With transition-state theory on optB88-vdW//r²SCAN+rVV10, we obtain for trimethylaluminium adsorbed on native-oxide model for ruthenium consisting of a disordered RuO2 layer on Ru(0001) with 3.8 OH per square nanometre (1.57 nm² cell) (remark: not checked against measurements; a lower, reacted state exists; includes a change of the surface's moments; includes a rearrangement of the surface; its electronic state is in doubt; one patch of a glass that a learned potential made) an Arrhenius Ea for molecular desorption at 250 °C of 1.74 eV, a lg(k_des/s⁻¹), molecular desorption, T = 150 °C of -0.9, a lg(k_des/s⁻¹), molecular desorption, T = 250 °C of 3.1, a lg(k_des/s⁻¹), molecular desorption, T = 350 °C of 5.8 and a lg(k_des/s⁻¹), molecular desorption, T = 450 °C of 7.7.

Calculations on HfCl4 adsorbed on a full inhibitor layer of (dimethylamino)trimethylsilane (bound by SiMe3(NMe2) + H* → SiC3H9* + C2H7N; 3.3 per nm²), less one molecule per cell, on Si0.5Ge0.5(100), with OH on each dimer's Si and H on its Ge, on alternate sides of the row (1.22 nm² cell) with transition-state theory on rev-vdW-DF2//r²SCAN+rVV10 (remark: not checked against measurements; one random arrangement of the alloy; with estimated vibrations) yield an Arrhenius Ea for molecular desorption at 250 °C of 0.88 eV, a lg(k_des/s⁻¹), molecular desorption, T = 150 °C of 7.4, a lg(k_des/s⁻¹), molecular desorption, T = 250 °C of 9.4 and a lg(k_des/s⁻¹), molecular desorption, T = 350 °C of 10.8.

With transition-state theory on r²SCAN+rVV10, we obtain for MoO2Cl2 adsorbed on a full inhibitor layer of isopropanol (bound by iPrOH → C3H7O* + ½ H2; 5.0 per nm²), less one molecule per cell, on bare (100) face of TiN (1.78 nm² cell) (remark: not checked against measurements; it binds more strongly between the inhibitors; with estimated vibrations) an Arrhenius Ea for molecular desorption at 400 °C of 1.95 eV, a log10(A_des / s⁻¹) for molecular desorption at 400 °C of 19.1, a lg(k_des/s⁻¹), molecular desorption, T = 250 °C of 0.3, a lg(k_des/s⁻¹), molecular desorption, T = 400 °C of 4.5 and a lg(k_des/s⁻¹), molecular desorption, T = 550 °C of 7.2.

With transition-state theory on rev-vdW-DF2//r²SCAN+rVV10, we obtain for AlCl3 adsorbed on a full inhibitor layer of aniline (bound by aniline → C6H6N* + ½ H2; 2.6 per nm²) on bare Mo(110) (1.54 nm² cell) (remark: not checked against measurements; with estimated vibrations) an Arrhenius Ea for molecular desorption at 250 °C of 1.52 eV, a lg(k_des/s⁻¹), molecular desorption, T = 150 °C of -1.3, a lg(k_des/s⁻¹), molecular desorption, T = 250 °C of 2.2 and a lg(k_des/s⁻¹), molecular desorption, T = 350 °C of 4.6.

With transition-state theory on rev-vdW-DF2//r²SCAN+rVV10, we obtain for MoF6 adsorbed on a full inhibitor layer of butylphosphonic acid (bound by BuPO3H2 → PC4H10O3* + ½ H2; 5.4 per nm²) on bare W(110) (1.48 nm² cell) (remark: not checked against measurements; each molecule is taken to wait as the bound ion; the adsorbed precursor is ionized, so this holds only at about one per cell; with estimated vibrations) an Arrhenius Ea for molecular desorption at 400 °C of 1.56 eV, a lg(k_des/s⁻¹), molecular desorption, T = 250 °C of 0.3, a lg(k_des/s⁻¹), molecular desorption, T = 400 °C of 3.6 and a lg(k_des/s⁻¹), molecular desorption, T = 550 °C of 5.7.

With transition-state theory on HSE06-D3(BJ)//r²SCAN+rVV10, we obtain for trimethylgallium adsorbed on a full inhibitor layer of (dimethylamino)trimethylsilane (bound by SiMe3(NMe2) + H* → SiC3H9* + C2H7N; 2.5 per nm²), less one molecule per cell, on amorphous HfO2 surface bearing 6.7 OH groups per nm² (1.19 nm² cell) (remark: not checked against measurements; one patch of a glass that a learned potential made; with estimated vibrations) an Arrhenius Ea for molecular desorption at 250 °C of 1.14 eV, a lg(k_des/s⁻¹), molecular desorption, T = 150 °C of 6.0, a lg(k_des/s⁻¹), molecular desorption, T = 250 °C of 8.6 and a lg(k_des/s⁻¹), molecular desorption, T = 350 °C of 10.4.

With transition-state theory on rev-vdW-DF2//r²SCAN+rVV10, we obtain for MoCl5 adsorbed on a full inhibitor layer of (dimethylamino)trimethylsilane (bound by SiMe3(NMe2) → SiC5H14N* + ½ H2; 2.2 per nm²), less one molecule per cell, on Ru (10-10), bare (0.92 nm² cell) (remark: not checked against measurements; its electronic state is in doubt; r2SCAN+rVV10's magnetism here may be an artefact; the inhibitors move aside, over an unknown barrier; with estimated vibrations) an Arrhenius Ea for molecular desorption at 400 °C of 5.92 eV, a lg(k_des/s⁻¹), molecular desorption, T = 250 °C of -37.9, a lg(k_des/s⁻¹), molecular desorption, T = 400 °C of -25.2 and a lg(k_des/s⁻¹), molecular desorption, T = 550 °C of -17.2.

Calculations on GaCl3 adsorbed on a full inhibitor layer of aniline (bound by aniline + OH* → C6H6N* + H2O; 4.5 per nm²), less one molecule per cell, on amorphous Al2O3 with 7.2 OH per nm² (1.11 nm² cell) with transition-state theory on optB88-vdW//r²SCAN+rVV10 (remark: not checked against measurements; it binds more strongly between the inhibitors; one patch of a glass that a learned potential made; rates may be too high at low temperature; the slab has a lower form; with estimated vibrations) yield an Arrhenius Ea for molecular desorption at 250 °C of 1.27 eV, a lg(k_des/s⁻¹), molecular desorption, T = 150 °C of 3.3, a lg(k_des/s⁻¹), molecular desorption, T = 250 °C of 6.3 and a lg(k_des/s⁻¹), molecular desorption, T = 350 °C of 8.2.

Calculations on methoxo(methyl)bis(methylcyclopentadienyl)hafnium adsorbed on dried non-crystalline SiO2 featuring exposed, strained Si sites and free OH groups at an areal density of 1.4 nm⁻² (1.45 nm² cell) with transition-state theory on r²SCAN+rVV10 (remark: not checked against measurements; one patch of a glass that a learned potential made; the slab has a lower form) yield an Arrhenius Ea for molecular desorption at 250 °C of 1.98 eV, a log10(A_des / s⁻¹) for molecular desorption at 250 °C of 21.8, a lg(k_des/s⁻¹), molecular desorption, T = 150 °C of -1.8, a lg(k_des/s⁻¹), molecular desorption, T = 250 °C of 2.7, a lg(k_des/s⁻¹), molecular desorption, T = 350 °C of 5.8 and a lg(k_des/s⁻¹), molecular desorption, T = 450 °C of 8.0.

Calculations on MoCl5 adsorbed on a full inhibitor layer of acetic acid (bound by AcOH + OH* → C2H3O2* + H2O; 3.4 per nm²) on amorphous WO3 with 4.1 OH/nm² (model of the native oxide on W) (1.46 nm² cell) with transition-state theory on HSE06-D3(BJ)//r²SCAN+rVV10 (remark: not checked against measurements; one patch of a glass that a learned potential made; with estimated vibrations) yield an Arrhenius Ea for molecular desorption at 400 °C of 1.19 eV, a lg(k_des/s⁻¹), molecular desorption, T = 250 °C of 6.7, a lg(k_des/s⁻¹), molecular desorption, T = 400 °C of 9.3 and a lg(k_des/s⁻¹), molecular desorption, T = 550 °C of 10.9.

Calculations on H2O adsorbed on a full inhibitor layer of (dimethylamino)trimethylsilane (bound by SiMe3(NMe2) → SiC5H14N* + ½ H2; 2.0 per nm²) on Co (0001), bare (1.47 nm² cell) with transition-state theory on r²SCAN+rVV10 (remark: this method missed its lab check on layers' densities and losses) yield an Arrhenius Ea for molecular desorption at 250 °C of 0.38 eV, a log10(A_des / s⁻¹) for molecular desorption at 250 °C of 14.7, a lg(k_des/s⁻¹), molecular desorption, T = 150 °C of 10.1, a lg(k_des/s⁻¹), molecular desorption, T = 250 °C of 11.0, a lg(k_des/s⁻¹), molecular desorption, T = 350 °C of 11.6 and a lg(k_des/s⁻¹), molecular desorption, T = 450 °C of 12.0.

Calculations on (cyclopentadienyl)tris(dimethylamido)hafnium adsorbed on a-Si3N4 surface bearing 4.3 NH2 groups and 4.3 NH groups per nm² (1.16 nm² cell) with transition-state theory on r²SCAN+rVV10 (remark: not checked against measurements; a lower, reacted state exists; one patch of a glass that a learned potential made; the slab has a lower form) yield an Arrhenius Ea for molecular desorption at 250 °C of 0.98 eV, a log10(A_des / s⁻¹) for molecular desorption at 250 °C of 19.2, a lg(k_des/s⁻¹), molecular desorption, T = 150 °C of 7.5, a lg(k_des/s⁻¹), molecular desorption, T = 250 °C of 9.8, a lg(k_des/s⁻¹), molecular desorption, T = 350 °C of 11.3 and a lg(k_des/s⁻¹), molecular desorption, T = 450 °C of 12.3.

Calculations on HfCl4 adsorbed on a full inhibitor layer of FC6H4NH2 (bound by FC6H4NH2 → C6H5NF* + ½ H2; 5.4 per nm²) on Cu (111), bare (1.48 nm² cell) with transition-state theory on r²SCAN+rVV10 (remark: not checked against measurements; with estimated vibrations) yield an Arrhenius Ea for molecular desorption at 250 °C of 0.41 eV, a log10(A_des / s⁻¹) for molecular desorption at 250 °C of 16.8, a lg(k_des/s⁻¹), molecular desorption, T = 150 °C of 12.0 and a lg(k_des/s⁻¹), molecular desorption, T = 250 °C of 12.9.

Calculations on MoO2Cl2 adsorbed on a full inhibitor layer of butylphosphonic acid (bound by BuPO3H2 → PC4H10O3* + H*; 2.8 per nm²) on wurtzite CoO(0001) with 5.7 bridging OH per nm² (a model of native cobalt oxide) (1.40 nm² cell) with transition-state theory on r²SCAN+rVV10 (remark: not checked against measurements; with estimated vibrations) yield an Arrhenius Ea for molecular desorption at 400 °C of 1.15 eV, a log10(A_des / s⁻¹) for molecular desorption at 400 °C of 19.0, a lg(k_des/s⁻¹), molecular desorption, T = 250 °C of 7.9, a lg(k_des/s⁻¹), molecular desorption, T = 400 °C of 10.4 and a lg(k_des/s⁻¹), molecular desorption, T = 550 °C of 12.0.

Calculations on MoO2Cl2 adsorbed on a full inhibitor layer of pyridine (bound by pyridine → C5H4N* + ½ H2; 5.2 per nm²) on clean distorted cubic-phase TaN(100) (1.54 nm² cell) with transition-state theory on r²SCAN+rVV10 (remark: not checked against measurements; the adsorbed precursor is ionized, so this holds only at about one per cell; the ideal slab's distortion is peculiar to this cell; the reference layer relaxed to a lower form; with estimated vibrations) yield an Arrhenius Ea for molecular desorption at 400 °C of 1.08 eV, a log10(A_des / s⁻¹) for molecular desorption at 400 °C of 16.4, a lg(k_des/s⁻¹), molecular desorption, T = 250 °C of 6.0, a lg(k_des/s⁻¹), molecular desorption, T = 400 °C of 8.3 and a lg(k_des/s⁻¹), molecular desorption, T = 550 °C of 9.8.

With transition-state theory on optB88-vdW//r²SCAN+rVV10, we obtain for MoO2Cl2 adsorbed on a full inhibitor layer of ethanol (bound by EtOH + OH* → C2H5O* + H2O; 3.4 per nm²) on amorphous MoO3 slab with a surface OH density of 4.1 per nm², modeling the native oxide on molybdenum (1.46 nm² cell) (remark: not checked against measurements; one patch of a glass that a learned potential made; with estimated vibrations) an Arrhenius Ea for molecular desorption at 400 °C of 0.83 eV, a lg(k_des/s⁻¹), molecular desorption, T = 250 °C of 10.1, a lg(k_des/s⁻¹), molecular desorption, T = 400 °C of 11.9 and a lg(k_des/s⁻¹), molecular desorption, T = 550 °C of 13.0.

With transition-state theory on HSE06-D3(BJ)//r²SCAN+rVV10, we obtain for RuO4 adsorbed on Si(110), with one H on each top Si atom (1.25 nm² cell) (remark: not checked against measurements; a lower, reacted state exists; an electron probably moves on adsorption) an Arrhenius Ea for molecular desorption at 250 °C of 0.25 eV, a lg(k_des/s⁻¹), molecular desorption, T = 150 °C of 11.8, a lg(k_des/s⁻¹), molecular desorption, T = 250 °C of 12.4, a lg(k_des/s⁻¹), molecular desorption, T = 350 °C of 12.8 and a lg(k_des/s⁻¹), molecular desorption, T = 450 °C of 13.0.

With transition-state theory on r²SCAN+rVV10, we obtain for MoO2Cl2 adsorbed on a full inhibitor layer of butanethiol (bound by BuSH + OH* → C4H9S* + H2O; 3.0 per nm²) on hydroxylated m-ZrO2(-111), bridging OH coverage 4.5 nm⁻² (1.33 nm² cell) (remark: not checked against measurements; with estimated vibrations) an Arrhenius Ea for molecular desorption at 400 °C of 2.06 eV, a lg(k_des/s⁻¹), molecular desorption, T = 250 °C of -1.2, a lg(k_des/s⁻¹), molecular desorption, T = 400 °C of 3.2 and a lg(k_des/s⁻¹), molecular desorption, T = 550 °C of 6.0.

Calculations on tricarbonyl(trimethylenemethane)ruthenium adsorbed on bare (110) face of NiAl (0.92 nm² cell) with transition-state theory on optB88-vdW//r²SCAN+rVV10 (remark: not checked against measurements; the adsorbed molecule has a nearly broken bond) yield an Arrhenius Ea for molecular desorption at 250 °C of 1.07 eV, a lg(k_des/s⁻¹), molecular desorption, T = 150 °C of 6.7, a lg(k_des/s⁻¹), molecular desorption, T = 250 °C of 9.2, a lg(k_des/s⁻¹), molecular desorption, T = 350 °C of 10.8 and a lg(k_des/s⁻¹), molecular desorption, T = 450 °C of 11.9.

Calculations on H2 adsorbed on a-Ta2O5 (4.7 OH nm⁻²) bearing Ru(chd)(CO)2* from Ru(chd)(CO)3 → Ru(chd)(CO)2* + CO (1.27 nm² cell) with transition-state theory on ωB97M-V//r²SCAN+rVV10 (remark: not checked against measurements; one patch of a glass that a learned potential made; the precursor's own reaction is doubtful; the slab has a lower form) yield an Arrhenius Ea for molecular desorption at 250 °C of 0.02 eV, a lg(k_des/s⁻¹), molecular desorption, T = 150 °C of 12.5, a lg(k_des/s⁻¹), molecular desorption, T = 250 °C of 12.5, a lg(k_des/s⁻¹), molecular desorption, T = 350 °C of 12.5 and a lg(k_des/s⁻¹), molecular desorption, T = 450 °C of 12.5.

With transition-state theory on rev-vdW-DF2//r²SCAN+rVV10, we obtain for HfCl4 adsorbed on a full inhibitor layer of aniline (bound by aniline → aniline*; 1.3 per nm²), less one molecule per cell, on Ir (111), bare (1.59 nm² cell) (remark: not checked against measurements; a better pose may have been missed; with estimated vibrations) an Arrhenius Ea for molecular desorption at 250 °C of 1.92 eV, a lg(k_des/s⁻¹), molecular desorption, T = 150 °C of -5.6, a lg(k_des/s⁻¹), molecular desorption, T = 250 °C of -1.2 and a lg(k_des/s⁻¹), molecular desorption, T = 350 °C of 1.8.

Calculations on methoxo(methyl)bis(methylcyclopentadienyl)hafnium adsorbed on 4H-SiC(0001), with one OH on each top Si atom (0.98 nm² cell) with transition-state theory on HSE06-D3(BJ)//r²SCAN+rVV10 (remark: not checked against measurements; on the hexagonally stacked one of this polytype's two terraces) yield an Arrhenius Ea for molecular desorption at 250 °C of 0.76 eV, a lg(k_des/s⁻¹), molecular desorption, T = 150 °C of 9.6, a lg(k_des/s⁻¹), molecular desorption, T = 250 °C of 11.3 and a lg(k_des/s⁻¹), molecular desorption, T = 350 °C of 12.5.

Calculations on TiCl4 adsorbed on a full inhibitor layer of (dimethylamino)trimethylsilane (bound by SiMe3(NMe2) + H* → SiC3H9* + C2H7N; 3.4 per nm²) on amorphous TiO2 with 4.1 OH per nm² (1.46 nm² cell) with transition-state theory on optB88-vdW//r²SCAN+rVV10 (remark: not checked against measurements; one patch of a glass that a learned potential made; with estimated vibrations) yield an Arrhenius Ea for molecular desorption at 250 °C of 0.94 eV, a lg(k_des/s⁻¹), molecular desorption, T = 150 °C of 7.1, a lg(k_des/s⁻¹), molecular desorption, T = 250 °C of 9.3 and a lg(k_des/s⁻¹), molecular desorption, T = 350 °C of 10.7.

Calculations on MoO2Cl2 adsorbed on a full inhibitor layer of aniline (bound by aniline → C6H6N* + H*; 2.7 per nm²) on bare NiSi(010) slab cut from the Pnma cell with b as its shortest edge (1.13 nm² cell) with transition-state theory on r²SCAN+rVV10 (remark: not checked against measurements; the slab has a lower form; with estimated vibrations) yield an Arrhenius Ea for molecular desorption at 400 °C of 3.02 eV, a log10(A_des / s⁻¹) for molecular desorption at 400 °C of 18.2, a lg(k_des/s⁻¹), molecular desorption, T = 250 °C of -10.9, a lg(k_des/s⁻¹), molecular desorption, T = 400 °C of -4.4 and a lg(k_des/s⁻¹), molecular desorption, T = 550 °C of -0.3.

With transition-state theory on optB88-vdW//r²SCAN+rVV10, we obtain for (cyclopentadienyl)tris(dimethylamido)hafnium adsorbed on amorphous InGaZnO4 surface bearing 6.9 OH groups per nm² (1.16 nm² cell) (remark: not checked against measurements; one patch of a glass that a learned potential made; the slab has a lower form) an Arrhenius Ea for molecular desorption at 250 °C of 2.46 eV, a lg(k_des/s⁻¹), molecular desorption, T = 150 °C of -6.5, a lg(k_des/s⁻¹), molecular desorption, T = 250 °C of -0.9, a lg(k_des/s⁻¹), molecular desorption, T = 350 °C of 2.9 and a lg(k_des/s⁻¹), molecular desorption, T = 450 °C of 5.7.

With transition-state theory on HSE06-D3(BJ)//r²SCAN+rVV10, we obtain for HfCl4 adsorbed on a full inhibitor layer of aniline (bound by aniline + OH* → C6H6N* + H2O; 4.9 per nm²), less one molecule per cell, on hydroxylated wurtzite ZnO(0001), with 5.6 bridging OH per nm² (1.44 nm² cell) (remark: not checked against measurements; the polar slab has an unscreened field; with estimated vibrations) an Arrhenius Ea for molecular desorption at 250 °C of 0.60 eV, a lg(k_des/s⁻¹), molecular desorption, T = 150 °C of 9.3, a lg(k_des/s⁻¹), molecular desorption, T = 250 °C of 10.7 and a lg(k_des/s⁻¹), molecular desorption, T = 350 °C of 11.6.

With transition-state theory on rev-vdW-DF2//r²SCAN+rVV10, we obtain for tricarbonyl(trimethylenemethane)ruthenium adsorbed on a full inhibitor layer of aniline (bound by aniline + OH* → C6H6N* + H2O; 3.3 per nm²) on hydroxylated hexagonal La2O3(0001), with 10.0 OH per nm² (1.20 nm² cell) (remark: not checked against measurements; the slab has a lower form; the surface has many forms, and lower ones may exist; with estimated vibrations) an Arrhenius Ea for molecular desorption at 250 °C of 0.52 eV, a lg(k_des/s⁻¹), molecular desorption, T = 150 °C of 11.4 and a lg(k_des/s⁻¹), molecular desorption, T = 250 °C of 12.6.